Computed values

At the r2SCAN ΔSCF level, a Ga atom (neighbours O at 1.80, 1.88 and 1.91 Å; H at 1.74 Å; nearest metal In at 3.21 Å; 1.74 Å from the defect) at an O vacancy holding two H (charge +2; as one H on metal and a hydroxyl; the missing O was bonded to 2 In and 1 Ga; nearest metals Ga at 1.9 Å, In at 2.2 Å, In at 2.2 Å, In at 3.4 Å and In at 3.7 Å) in a-InGaO (In:Ga = 2:1) (remark: not checked against measurements; a learned potential made the glass; without the cell's charged background, about 0.2 eV higher per unit of positive charge) shows a Ga 2p XPS binding energy shift vs. the mean over Ga atoms in the defect-free film of 0.51 eV.
At the r2SCAN ΔSCF level, Pd on Ga's site in zinc-blende GaP (F-43m) (charge -3, atom: Ga with 4 P at 2.30 to 2.38 Å, 3.8 Å from the defect) (remark: such values missed their lab check, which had only other elements; one k-point can split like atoms by about 0.3 eV) shows a change in gallium 2p binding energy from its perfect-crystal value of -1.07 eV, an initial-state term of ΔE$_{B}$(Ga 2p) (defective minus perfect crystal) of -1.01 eV and a core-hole screening component of the gallium 2p XPS chemical shift vs. the defect-free crystal of -0.06 eV.
At the LAK ΔSCF on r2SCAN geometries level, a Ga atom (neighbours O at 1.82, 1.85, 1.88 and 1.88 Å; nearest metal Ga at 3.06 Å; 2.41 Å from the defect) at interstitial H (charge +1; as a hydroxyl; nearest metals Ga at 2.4 Å, Ga at 2.6 Å, In at 2.7 Å, Ga at 2.8 Å and Ga at 3.0 Å) in amorphous In-Ga-Zn oxide (In:Ga:Zn = 2:3:1) (remark: not checked against measurements; a learned potential made the glass; without the cell's charged background, about 0.2 eV higher per unit of positive charge) shows a Ga 2p XPS binding energy shift vs. the mean over Ga atoms in the defect-free film of 0.40 eV.
At the r2SCAN ΔSCF level, a Ga atom (neighbours O at 1.82, 1.84, 1.86 and 1.87 Å; nearest metal Zn at 2.76 Å; 3.96 Å from the defect) at an O vacancy (charge +2; the missing O was bonded to 2 Ga and 1 Zn; nearest metals Zn at 2.2 Å, Ga at 2.4 Å, Ga at 2.9 Å, Zn at 3.3 Å and Ga at 3.3 Å) in a-GaZnO (Ga:Zn = 5:1) (remark: not checked against measurements; a learned potential made the glass; includes a lasting rearrangement of the glass; without the cell's charged background, about 0.2 eV higher per unit of positive charge) shows a Ga 2p XPS binding energy shift vs. the mean over Ga atoms in the defect-free film of 0.24 eV.
At the HSE06 ΔSCF on r2SCAN geometries level, a Ga atom (neighbours O at 1.87, 1.92, 1.96 and 2.02 Å; H at 1.73 Å; nearest metal In at 3.03 Å; 1.73 Å from the defect) at interstitial H (charge -1; as H on metal; nearest metals Ga at 1.7 Å, In at 1.9 Å, In at 2.3 Å, Zn at 3.2 Å and Ga at 3.5 Å) in amorphous 3:1:2 indium-gallium-zinc oxide (remark: not checked against measurements; a learned potential made the glass; usually not the lowest form at this charge; without the cell's charged background, about 0.2 eV higher per unit of positive charge) shows a Ga 2p XPS binding energy shift vs. the mean over Ga atoms in the defect-free film of 0.13 eV.
At the HSE06 ΔSCF level, a Ga atom (bonded to 1 O at 1.89 Å and 3 N at 1.89 to 1.95 Å; bonded to the added O; 1.5 Å into the GaN from the interface at the N face (000-1) of GaN) at an N dangling bond (backed by three Ga) with O in place of the N (charge 0; 1.1 Å into the GaN from the interface at the N face (000-1) of GaN) in a stack of SiO$_{2}$ on polar-face GaN (remark: atoms' shifts narrowly missed their lab check; one small model of the interface) shows a Ga 2p BE shift (reference: mean line position inside defect-free GaN) of 0.20 eV.
According to HSE06 ΔSCF, a Ga atom (bonded to 3 N at 1.88 to 1.89 Å; 0.0 Å from the defect's centre; 1.1 Å into the Al0.25Ga0.75N from the interface at the metal face (0001) of Al0.25Ga0.75N) at a Ga dangling bond (backed by three N) (charge +1; 1.1 Å into the Al0.25Ga0.75N from the interface at the metal face (0001) of Al0.25Ga0.75N) in a stack of Si$_{3}$N$_{4}$ on polar-face Al$_{0.25}$Ga$_{0.75}$N (remark: atoms' shifts narrowly missed their lab check; one small model of the interface) has a Ga 2p BE shift (reference: mean line position inside defect-free Al$_{0.25}$Ga$_{0.75}$N) of 1.31 eV.
At the HSE06 ΔSCF on r2SCAN geometries level, a Ga atom (neighbours O at 1.83, 1.85 and 1.95 Å; H at 1.52 Å; nearest metal Ga at 2.72 Å; 1.52 Å from the defect) at an O vacancy holding two H (charge 0; as two H on metals; the missing O was bonded to 3 Ga; nearest metals Ga at 1.8 Å, Ga at 2.1 Å, Ga at 2.2 Å, Zn at 3.4 Å and Ga at 3.5 Å) in a-GaZnO (Ga:Zn = 2:1) (remark: not checked against measurements; a learned potential made the glass) shows a Ga 2p XPS binding energy shift vs. the mean over Ga atoms in the defect-free film of -0.47 eV.
According to PBEsol ΔSCF on HSE06 geometries, a Ga atom (bonded to 4 N at 1.85 to 1.98 Å; 3.1 Å from the defect's centre; 4.2 Å into the GaN from the interface at the N face (000-1) of GaN) at a Ga vacancy (charge -2; spin moment 1 μB; 4.2 Å into the GaN from the interface at the N face (000-1) of GaN) in a stack of Al$_{2}$O$_{3}$/GaN(0001) (remark: atoms' shifts narrowly missed their lab check; one small model of the interface; the glass has partly ordered; the mean of any spin-split line) has a Ga 2p BE shift (reference: mean line position inside defect-free GaN) of -1.03 eV.
At the HSE06 ΔSCF on r2SCAN geometries level, a Ga atom (neighbours O at 1.81, 1.84, 1.89 and 1.96 Å; nearest metal Zn at 2.78 Å; 2.93 Å from the defect) at interstitial H (charge +1; as a hydroxyl; nearest metals Ga at 2.4 Å, Zn at 2.5 Å, Zn at 2.6 Å, Zn at 2.8 Å and Ga at 2.9 Å) in a-GaZnO (Ga:Zn = 1:2) (remark: not checked against measurements; a learned potential made the glass; includes a lasting rearrangement of the glass; without the cell's charged background, about 0.2 eV higher per unit of positive charge) shows a Ga 2p XPS binding energy shift vs. the mean over Ga atoms in the defect-free film of 0.55 eV.
At the PBEsol ΔSCF on r2SCAN geometries level, the Ga–vacancy complex (Ga$_{Mg}$–Va$_{Mg}$) in periclase (magnesium oxide) (charge -1, atom: Ga with 6 O at 1.96 to 2.14 Å, part of the defect) (remark: such values missed their lab check, which had only other elements) shows a Ga 2p core-level binding energy shift relative to substitutional Ga on the Mg site in charge state +1 of -0.81 eV.
At the LAK ΔSCF on r2SCAN geometries level, a Ga atom (with a share of the trapped electrons; neighbours O at 1.96, 2.01 and 2.03 Å; nearest metal Ga at 3.11 Å; 1.55 Å from the defect) at an O vacancy (charge 0; the missing O was bonded to 1 In and 3 Ga; nearest metals Ga at 1.5 Å, Ga at 2.0 Å, Ga at 2.4 Å, In at 2.5 Å and Ga at 3.2 Å) in amorphous 1:4:1 indium-gallium-zinc oxide (remark: not checked against measurements; a learned potential made the glass) shows a Ga 2p XPS binding energy shift vs. the mean over Ga atoms in the defect-free film of -0.73 eV.
At the HSE06 ΔSCF level, a Ga atom (bonded to 4 O at 1.93 to 2.12 Å; 1.5 Å from the defect's centre; 1.8 Å into the amorphous InGaZnO4 from the interface) at an O vacancy (charge 0; 0.9 Å into the amorphous InGaZnO4 from the interface) in a stack of a-HfO$_{2}$/a-InGaZnO$_{4}$ stack (remark: atoms' shifts narrowly missed their lab check; one small model of the interface) shows an E$_{B}$(Ga 2p, with defect) − E$_{B}$(Ga 2p, same atom without defect) of -0.50 eV.
At the PBEsol ΔSCF on HSE06 geometries level, a Ga atom (bonded to 3 N at 1.93 Å; 2.0 Å from the defect's centre; 6.2 Å into the GaN from the interface at the Ga face (0001) of GaN) at an N vacancy (charge +1; 6.2 Å into the GaN from the interface at the N face (000-1) of GaN) in a stack of Al$_{0.25}$Ga$_{0.75}$N coherently grown on (0001)-oriented GaN (remark: atoms' shifts narrowly missed their lab check; one small model of the interface; the alloy is an ordered stand-in) shows an E$_{B}$(Ga 2p, with defect) − E$_{B}$(Ga 2p, same atom without defect) of 0.52 eV, a Ga 2p initial-state shift referenced to the same atom without the defect of 0.90 eV and a screening part of the defect-induced Ga 2p core-level shift (same atom, with vs. without the defect) of -0.38 eV.
According to r2SCAN ΔSCF, a Ga atom (neighbours O at 1.87, 1.89, 1.95 and 2.20 Å; H at 1.62 Å; nearest metal Zn at 3.03 Å; 1.62 Å from the defect) at an O vacancy holding one H (charge -1; as H on metal; the missing O was bonded to 1 In, 1 Ga and 2 Zn; nearest metals Ga at 1.8 Å, Zn at 1.8 Å, In at 2.4 Å, Zn at 2.4 Å and Ga at 2.6 Å) in amorphous 3:2:1 indium-gallium-zinc oxide (remark: not checked against measurements; a learned potential made the glass; it may ionize in a larger cell; metals trap two of the electrons, and in HSE06 such forms are almost never as stable as charge +1; without the cell's charged background, about 0.2 eV higher per unit of positive charge) has a Ga 2p XPS binding energy shift vs. the mean over Ga atoms in the defect-free film of -0.23 eV.
At the LAK ΔSCF on r2SCAN geometries level, a Ga atom (with a share of the trapped electrons; neighbours O at 1.95, 1.95 and 1.98 Å; nearest metal Zn at 2.56 Å; 1.46 Å from the defect) at an O vacancy with one H 2.6 Å away (charge -1; as H on metal; the missing O was bonded to 1 Ga and 3 Zn; the metals nearest to the vacant site are Ga at 1.5 Å, Zn at 1.7 Å, Zn at 1.8 Å, Zn at 3.0 Å and Ga at 3.3 Å) in amorphous 1:3:2 indium-gallium-zinc oxide (remark: not checked against measurements; a learned potential made the glass; metals trap two of the electrons, and in HSE06 such forms are almost never as stable as charge +1; without the cell's charged background, about 0.2 eV higher per unit of positive charge) shows a Ga 2p XPS binding energy shift vs. the mean over Ga atoms in the defect-free film of -0.29 eV.